* Sn-doped Al26Ga19In3N48 under +2% strain: HSE (32% exact exchange) energy over the unstrained binaries 50 meV per cation
* crystal of CuScO2 with calcium doping of 10^19.4 per cm³, thermally annealed at 400 °C following 1100 °C growth at anion share 0 and copper share 1 under hydrogen at 10^−1 bar: VASP (PBEsol with hybrid band edges) (remark: hydrogen from H2 or its compound with the anion, whichever gives it the lower chemical potential) log10 of the holes per cm³ 18.22, supersaturation -0.181 eV
* IrB2 (Pmmn): r2SCAN+rVV10 theoretical band gap 0.00 eV
* Ti2IrAu2 (I4/mmm), spin-paired calculation: r2SCAN+rVV10 density 14.18 g/cm³, cohesive energy 5.60 eV/atom, states at Fermi level 0.94 per eV per atom
* SrRu6P4 (P-6m2): r2SCAN meta-GGA theoretical band gap 0.00 eV
* α-K2ZnBr4: HSE06 hybrid DFT theoretical band gap 4.96 eV
* Si: silicon with 1 B and 2 Sb added, and 2 Si removed, structure 15f95d: our DFT code (PBEsol) energy from the start -0.48 eV
* ilmenite-type CuVO3 (R-3): DD-r2SCANH with spin-orbit coupling excess of the least direct gap over the band gap by DD-r2SCANH 0.04 eV